double perovskite barium indium tantalate, Sc atom occupying a Ba lattice site, 1 out of 8 by DFT-r2SCAN → net spin moment of the cell 1 μB, largest spin moment on one atom 0.475 μB
rhombohedral CsYIn2Cl6 (R3, no. 146), Hg atom occupying an In lattice site (site 2 of 2), 1 out of 6 by DFT-PBEsol → net spin moment of the cell 1 μB, largest spin moment on one atom 0.312 μB
cubic SrCa3O4 (Pm-3m, no. 221), Lu atom occupying a Sr lattice site, 1 out of 4 by DFT-PBEsol (remark: doubtful: the moment doesn't fit the electron count, so bands are partly filled on this k-mesh) → net spin moment of the cell 0.777 μB, largest spin moment on one atom 0.035 μB
tetragonal RbK2H2F (I4/mmm, no. 139), neutral F vacancy, calculated in a cell of 30 atoms by DFT-PBEsol → net spin moment of the cell 1.002 μB, largest spin moment on one atom 0.019 μB
Sr2CaI6, Se atom occupying an I lattice site (next to 2 Ca and 1 Sr) in a sheet, 1 out of 18 by DFT-r2SCAN → net spin moment of the cell 1 μB, largest spin moment on one atom 0.604 μB
hexagonal WMo3Se8 (P-6m2, no. 187), P atom occupying a Se lattice site (site 3 of 4), 12.5% P doping by MS-B86bl (remark: doubtful) → net spin moment of the cell 0.487 μB, largest spin moment on one atom 0.200 μB
orthorhombic Ag2CdSiS4 (Pmn21, no. 31), Sb atom occupying a Si lattice site, 1 out of 4 by AM05 → net spin moment of the cell 0.924 μB, largest spin moment on one atom 0.148 μB
monoclinic Ba3WO6 (tribarium tungstate) (C2/m, no. 12), As atom occupying an O lattice site (3-fold site), 1 out of 24 by DFT-PBEsol → net spin moment of the cell 1 μB, largest spin moment on one atom 0.461 μB
rhombohedral Ba2BiNbO6 (R3, no. 146), neutral Nb antisite on the Ba site (site 1 of 2), calculated in a cell of 30 atoms by DFT-PBEsol (remark: doubtful) → net spin moment of the cell 0.375 μB, largest spin moment on one atom 0.090 μB
orthorhombic Ba3SnS4 (Pmm2, no. 25), neutral S vacancy (next to 6 Ba), calculated in a cell of 32 atoms by DFT-r2SCAN (remark: doubtful: the moment doesn't fit the electron count, so bands are partly filled on this k-mesh) → net spin moment of the cell 0.953 μB, largest spin moment on one atom 0.025 μB
monoclinic Ba2OFAt (C2/m, no. 12), K atom occupying a Ba lattice site (5-fold site), 1 out of 12 by DFT-PBEsol → net spin moment of the cell 0.999 μB, largest spin moment on one atom 0.279 μB
rhombohedral Na2LaO6I (R-3, no. 148), F atom occupying an O lattice site, 1 out of 18 by DFT-r2SCAN → net spin moment of the cell 1 μB, largest spin moment on one atom 0.166 μB